Computed values

We ran HSE06 on Ba₂Bi₂O₅ (Ima2) (under biaxial strain of -1.5% in the (001) plane) and found that its calculated band gap is 2.48 eV.

When YbCuGe (P63/mmc) is calculated with PBEsol+SOC, the density of states within about 0.2 eV of the Fermi level is 0.461 states/eV per atom.

We ran HSE06 on Pd₄CuNiIn₆ (I4/mmm) and found that its calculated band gap is 0.00 eV.

We ran HSE06 on Pb₂TaO₄ (I4/mmm) and found that its volume is 15.2 Å³ per atom.

We ran MACE-MPA-0 (machine-learned potential) on CrCo3S6 (R-3) and found that its lowest optical phonon at the zone centre (negative if imaginary) is 136.5 cm⁻¹.

We ran r2SCAN on Ag₃NbSeTe₃ (R3m) (Cm ordered phase, 50% dissimilar pairs) and found that its energy relative to the R3m order is 0.002 meV/atom.

We ran HSE06 on Sn2MnTe2F2 (P-4m2) and found that its formation energy is -1.12 eV per atom.

We ran PET-OMat-S (machine-learned potential) on CoPtRu₂Si₅ (P3m1) (remark: without LO-TO splitting) and found that its highest zone-center phonon frequency is 388 cm⁻¹.